Formula, Symmetry, System, Theory, Remark, Result
clean (1̄11) face of m-ZrO₂, -, "reaction Ti(NMe2)4 → Ti(NMe2)3* + NMe2* (dissociative adsorption), 1.33 nm² cell", r²SCAN+rVV10, charges from the smooth valence density, Bader charge of the reacting Zr atom at the transition state 2.65 e; Bader charge of the reacting O atom at the transition state -1.25 e; Bader charge of the reacting Ti atom at the transition state 2.08 e; Bader charge of the reacting N atom at the transition state -1.26 e
"(001)-oriented silicon (2×1 surface, bare apart from the active site)", -, "band of the symmetric Ge-Si stretch of SiH2 bonded to two Ge (one mode per cell) at the reacting site before the step SiH2* → SiH* + H* (bridging neighbouring atoms of two dimers in one row (Ge and Ge)), 2.4 nm² cell", rev-vdW-DF2, "less sure, as it couples to atoms that were held", harmonic wavenumber 301 cm-1
4H-SiC, -, "complex of a carbon-on-silicon antisite defect and a silicon-on-carbon antisite defect (C_Si–Si_C), 4H polytype, charge +1, spin 1/2, on the hexagonal site of C and the quasi-cubic site of Si, about Cs symmetry, nucleus: C with 1 C at 1.65 Å and 3 Si at 1.90 to 1.96 Å, 2.71 Å from the atom with the most spin, mean of 2 alike", r²SCAN on HSE06 geometries, -, net spin on the atom (in its Voronoi cell) 0.012 electrons
the reaction Hf(CH3O)(MeCp)* → Hf(MeCp)* + CH3O* on Hf/N-terminated HfN(100), -, -, r²SCAN+rVV10//rev-vdW-DF2, this method puts whole depositions too far uphill, reaction energy (each species adsorbed separately) 0.97 eV
clean Ta(110) single-crystal surface, -, "ordered monolayer of the thiol C6H6S (R-SH → RS* + ½ H2, R = phenyl), 3.72 molecules per nm², 2 per cell", rev-vdW-DF2, "this kind of calculation missed its lab check; a ring has leant over, and binds through its carbons; a packing with broken molecules is lower, so the layer may not last", "monolayer thickness (from the uncoated surface's top atom to the molecules', not counting H) 4.4 Å"
clean TiN(100) after replacing N with 3 F at 8.4 nm⁻², -, "recoil ejection of F from the surface, kick along the outward normal to the F atom, which has 1 F-Ti bond to the surface and is outermost, 0.71 nm² cell at 0 K", PBEsol on r²SCAN geometries, not checked against measurements, frozen-atom removal energy (to take neutral F far away with every atom frozen) 6.75 eV
rutile GeO₂, -, "cadmium at the germanium position (Cd_Ge), net spin 2 μB at charge 0 and 1 μB at charge -1", HSE06, such values missed their lab check, "relaxation energy (charge 0, from the geometry of charge -1) 0.68 eV; Huang Rhys factor (charge 0, from the geometry of charge -1) 9.4; effective phonon energy (charge 0, along the 0/-1 configuration coordinate) 60 meV; relaxation energy (charge -1, from the geometry of charge 0) 0.72 eV; Huang Rhys factor (charge -1, from the geometry of charge 0) 9.7; effective phonon energy (charge -1, along the 0/-1 configuration coordinate) 65 meV"
amorphous 2:1:3 indium-gallium-zinc oxide, -, "O atom (bonded to 3 In and 1 Ga; to 3 In without the defect; 3.01 Å from the defect) at interstitial H (charge -1; as H on metal; nearest metals Zn at 1.6 Å, In at 1.9 Å, In at 3.1 Å, In at 3.3 Å and Zn at 3.5 Å)", LAK on r²SCAN geometries, such values missed their lab check; a learned potential made the glass; usually not the lowest form at this charge, quadrupole coupling C_Q of ¹⁷O -1.71 MHz
O-decorated Σ7(321)/[1̄11] STGB in fcc-Ir, -, "substituting for Ir, 1.21 solute atoms per nm²", r²SCAN + Landauer transport, this method missed its lab check on pure metals' clean boundaries; may not be converged, specific resistance added to the clean boundary's 0.036 fΩ m²; specific resistance 0.791 fΩ m²; mean electron reflection probability 61.3 %; Landauer conductance per area 0.7751 ×10¹⁵ S/m²
YAl3N4, Cm, "Rh on Al's site, an ordered alloy, on the 2a site with 4 N neighbours at a mean 1.95 Å", DD-RSH-CAM, -, "distance from the Rh atom to its nearest neighbour, N (charge -1) 2.14 Å; displacement of the Rh atom from the lattice site (charge -1) 0.09 Å; distance from the Rh atom to its nearest neighbour, N (charge -2) 2.18 Å; displacement of the Rh atom from the lattice site (charge -2) 0.09 Å"
C_Ga near the Si₃N₄/GaN polar-face interfaces, -, "0.5 Å into the GaN from interface 1, the Ga face, (0001), of GaN against Si3N4", HISS, one site in one model; a metastable level in HSE06; includes a wider rearrangement of the stack; the same calculation in HSE06 missed its lab check, transition level above valence band of GaN (0/-1) 3.04 eV
"MgCp2 adsorbed on fluorinated anatase TiO2(101), with 5.2 terminal F and 5.2 bridging F per nm²", -, "coverage 0.86 per nm², intact", r²SCAN+rVV10, "partly dissociated, with a bond stretched by over 18%; the gap nearly closes, so it's sensitive to the cell and method", nonlocal dispersion term of the adsorption energy -0.47 eV
amorphous InGaZnO₄ with a low mass density of 5.24 g cm⁻³, -, "O vacancy with one H 3.8 Å away (charge 0; as H on metal; the missing O was bonded to 1 In and 2 Zn; the metals nearest to the vacant site are Zn at 1.8 Å, In at 1.9 Å, Zn at 2.1 Å, Zn at 2.5 Å and Zn at 3.2 Å)", r²SCAN, not checked against measurements; a learned potential made the glass; this form is never the stable one in HSE06, "standard deviation of the whole ESR pattern from In, Ga and H hyperfine splittings 97.8 mT; standard deviation of the whole ESR pattern from In, Ga and H hyperfine splittings (without the nucleus that adds most) 11.9 mT; participation ratio of the spin (as a share of a cell of about 170 atoms) 0.056"
"HfO₂(1̄11) (monoclinic, clean surface)", -, "surface O atom (bonded to 2 Hf, and to Ta of the adsorbate; 0.2 Å above the adsorbate-free surface's top heavy atom) beside the adsorbed product of the step Ta(NMe2)5 → Ta(NMe2)4* + NMe2*, coverage 0.76 per nm²", PBEsol ΔSCF on r²SCAN+rVV10 geometries, "its lab check passed, but had no case like this; the product may have lower forms", "core-level O 1s binding energy (from the vacuum level of the adsorbate-free surface, calibrated to one measured line) 535.64 eV; core-level O 1s binding-energy shift (relative to the substrate's own line) -0.02 eV"
CHC(O)CHC(O)O adsorbed on the Rh (100) facet, -, -, r²SCAN+rVV10//rev-vdW-DF2, the same calculation in rev-vdW-DF2 missed its lab check, "formation energy (against CH4(g), H2O(g) and H2(g)) 4.94 eV"
"wurtzite GaN alloyed with Li and Ta at 4.17% and 4.17% of the cation sites, respectively", -, "stress-free, one quasi-random Ga44Li2Ta2N48 cell, single domain", PBEsol, not checked against measurements, elastic constant C11 316 GPa; elastic constant C12 123 GPa; elastic constant C13 93 GPa; elastic constant C33 339 GPa; elastic constant C44 84 GPa